Simulation summary

| Formula | Case | Theory | Nearest-neighbour Al_ads–Cu_surf distance [angstrom] | Shortest adsorbate-surface Al-Al bond length [angstrom] | Nearest-neighbour C_ads–Cu_surf distance [angstrom] | Nearest-neighbour O_ads–Al_surf distance [angstrom] | Longest Al-O bond length in the adsorbate [angstrom] | Longest O-C bond length in the adsorbate [angstrom] |
|---|---|---|---|---|---|---|---|---|
| Al(hfac) adsorbed on Al/Cu-terminated θ-CuAl2(101) | hfac: hexafluoroacetylacetonate | rev-vdW-DF2 | 2.42 | 2.71 | 2.10 | 1.86 | 1.85 | 1.50 |